First-principles data

r2SCAN+rVV10 predicts that the band of the rock of CH3 bonded to Si (mixed with the antisymmetric Si-C stretch of CH3 bonded to Si; the 2nd highest in wavenumber of 3 such; 2 modes per cell) at the reacting site before the step O-SiMe3* + AlMe2(OiPr) → O-AlMe(OiPr)* + SiMe4 (earlier: SiMe3(NMe2) binds at O-H and loses NMe2 as HNMe2) on α-cristobalite SiO2(101) with 4.9 single silanols per nm² (1.6 nm² cell) (remark: not checked against measurements) has an infrared intensity per cell for polarization perpendicular to the surface of 0.1 km/mol.